| Compound | Space group | Case | Theory | Remark | Result |
|---|---|---|---|---|---|
| Sn at the Σ9 (221)[1-10] symmetric tilt grain boundary in fcc Rh | - | most stable site, one solute atom per 0.87 nm² | DFT-r2SCAN | - | solute-to-nearest-Rh distance for the Sn solute 2.67 Å; Bader partial charge of the Sn impurity atom 0.84 e; Voronoi cell volume of the Sn solute 15.4 Å³ |
| cassiterite (SnO2) | - | Sn-vacancy-assisted migration of Sn-site Nb, path: the lowest for long-range travel along one line, charge -3 | DFT-PBEsol | not checked against measurements | lowest principal value of the elastic dipole difference, saddle point minus orientation-averaged ground state (positive = expansive) -10.5 eV; intermediate principal value of the saddle-point elastic dipole tensor relative to the orientation-averaged ground state (positive = expansive) -7.4 eV; largest principal value of the saddle-point elastic dipole tensor relative to the orientationally averaged ground-state dipole tensor (positive for lattice expansion) 15.7 eV |
| monoclinic ZrO2 | No. 14 | Ru substituting for Zr, charge -1, spin 1/2, about C1 symmetry, nucleus: Zr with 7 O at 2.05 to 2.29 Å, 3.33 Å from the atom with the most spin | DD-PBE0 on HSE06 geometries | hardly checked against measurements for such a metal; the isotropic part is numerically unsure by about 3 MHz; the isotropic part lacks core polarization | isotropic hyperfine parameter a for zirconium-91 -8.42 MHz |
| GeSe2 in non-crystalline form | - | reaction Ge-Se + HBr → Ge-Br + H-Se of one molecule with one Ge-Se bond, single reaction site picked for a low TS: breaking bond 2.39 Å, first shell of attacked Ge 4 Se, first shell of leaving Se 2 Ge, angle at leaving atom 103° | transition-state theory on r²SCAN+rVV10 | not checked against measurements; a learned potential made the glass; may be several orders of magnitude too high; the highest of 3 saddles; a higher saddle may lie on the way; counted from a lower form of the glass; no tunnelling or back reaction | log10 of the reaction rate per bond in s⁻¹ at 25 °C, in equilibrium with the gas at 1 bar 2.1 |
| amorphous InGaZnO_x (In/Ga/Zn molar ratio 1/1/2) | - | Zn atom (neighbours O at 1.90, 1.95 and 2.08 Å; H at 1.61 Å; nearest metal In at 3.21 Å; 1.61 Å from the defect) at interstitial H (charge -1; as H on metal; nearest metals Zn at 1.6 Å, Ga at 1.8 Å, Zn at 2.9 Å, Ga at 3.0 Å and Ga at 3.3 Å) | LAK on r²SCAN geometries | such values missed their lab check; a learned potential made the glass; usually not the lowest form at this charge; includes a lasting rearrangement of the glass | ⁶⁷Zn quadrupole coupling constant (C_Q) 19.4 MHz; EFG asymmetry parameter η 0.76 |
| α-quartz SiO2(10-10) at 7.6 vicinal silanol groups/nm² | - | etch step (*O)Si(OH)3 + H2O(g) → *OH + Si(OH)4(g) (H2O breaking the last Si-O back bond, with a neighbouring group of the surface as the proton's relay; once the site has reacted with 2 H2O), 1.31 nm² surface cell | HSE06-D3(BJ)//r²SCAN+rVV10 | not checked against measurements | adsorption energy E_ads before reaction (negative = exothermic) -0.77 eV; reaction energy ΔEr (free reactants → free products) 0.89 eV; ΔEr for the most favorable site identified (isolated reactants → isolated products) 0.82 eV; energy change on forming the adsorbed products from the separated reactants -0.25 eV; desorption energy E_des of the volatile product 1.14 eV |
| clean (100) surface of VN | - | recoil ejection of N from the surface, 0.67 nm² slab at 0 K, N launched at 8.088 eV along the outward normal from 0.09 Å below the top atom, 5 bonds to substrate V, single run | r²SCAN molecular dynamics | - | peak restoring force on N 4.60 eV/Å; upward displacement of the N atom at maximum force 1.25 Å; polar ejection angle θ as the N clears the surface 9 degrees; lateral kinetic energy of the N atom as it clears the surface 0.01 eV; kinetic energy of the substrate when N clears the surface 0.38 eV; largest substrate-atom displacement u_max at the instant the emitted N gets clear 0.16 Å |
| In-Zn-O in the amorphous phase (In:Zn at. ratio 1:5) | - | Zn atom (neighbours O at 1.92, 1.94 and 2.14 Å; H at 1.62 Å; nearest metal Zn at 2.66 Å; 1.62 Å from the defect) at interstitial H (charge -1; as H on metal; nearest metals Zn at 1.6 Å, Zn at 1.9 Å, Zn at 2.1 Å, Zn at 3.0 Å and Zn at 3.1 Å) | HSE06 ΔSCF on r²SCAN geometries | not checked against measurements; a learned potential made the glass; usually not the lowest form at this charge; without the cell's charged background, about 0.2 eV higher per unit of positive charge | Zn 2p chemical shift in binding energy, referenced to the average of all Zn sites in the defect-free film 0.20 eV |
| clean (0001) face of α-phase Al2O3 | - | band of the antisymmetric Si-C stretch of CH3 bonded to Si (mixed with the rock of CH3 bonded to Si; one mode per cell) at the reacting site after the step SiMe3Cl → SiMe3* + Cl*, cell area 1.4 nm² | DFT-PBEsol | not checked against measurements; other bonds also changed, which the equation doesn't show; the product may have lower forms; rough, from few k-points | IR band intensity per simulation cell (sum over both field directions parallel to the surface) 27 km/mol |
| near-interface oxygen vacancy in a-La2O3/a-HfO2 | - | a-HfO2 side, 4.1 Å from interface 2, site with 3 Hf nearest neighbors | HISS | one site in one model; the same calculation in HSE06 missed its lab check | Hubbard U of the defect level, U_eff, with q = 0 as the middle charge state 1.17 eV; Hubbard U of the defect level, U_eff, with q = -1 as the middle charge state -0.06 eV |
| reaction NiCl2* + Si* → NiCl* + SiCl* on Ni-terminated δ-Ni2Si(100) (axes b < a < c) precovered with 13.4 Si per nm² | - | surface cell area 1.05 nm² | harmonic transition-state theory on rev-vdW-DF2 | this method missed its lab check on clean surfaces' barriers; the surface itself rearranges; it may split as it lands; the barrier may be too low, as DFT didn't follow the whole path; may be too fast, as any rise to the separated fragments isn't counted | log10(kf/s⁻¹) at 200 °C, per site at unit coverages 9.4; log10(kf/s⁻¹) at 300 °C, per site at unit coverages 9.9; log10(kf/s⁻¹) at 400 °C, per site at unit coverages 10.2 |
| gaseous Hdmap | - | name: 1-dimethylamino-2-propanol | binary-encounter-Bethe (BEB) theory on G0W0 levels//ωB97X-D3(BJ) | not checked against measurements | total EI cross section (10 eV) 0.128 Å²; total EI cross section (12 eV) 0.572 Å²; total EI cross section (15 eV) 2.02 Å²; total EI cross section (20 eV) 5.95 Å²; total EI cross section (30 eV) 12.1 Å²; total EI cross section (50 eV) 17.4 Å² |